Calculated properties

Task: estimate the r2SCAN+rVV10 result for the Li(Cd) defect in FrCdCl₃ in Pm3̄m (on 1 of 8 sublattice sites) (remark: doubtful: the moment doesn't fit the electron count, so bands are partly filled on this k-mesh).
Answer: calculated widest gap in the density of states around EF 2.910 eV and calculated energy gap between occupied and unoccupied states 0.000 eV